DFT results

| Crystal | Space group | Method | Remark | Result |
|---|---|---|---|---|
| trigonal SbSeS | P3m1 | DFT (PBEsol) | - | calculated E_g 0.00 eV |
| orthorhombic CsPb2Nb3O10 | Pmc2_1 | the Wannier-Mott model (on r2SCAN's masses and permittivity) | by the Wannier-Mott model | calculated E_b of the optical-gap exciton 0.30 eV |